Simulation summary

BaGa2IrPt(100) in P4/nmm, thickness t = 4.4 Å; r²SCAN+SOC; WF 3.14 eV
Mg2Pd3Pt(100) in Cmmm, thickness t = 8.0 Å; optB88-vdW; near-Fermi-level density of states (DOS, window half-width ≈ 0.2 eV) 0.584 states/eV per atom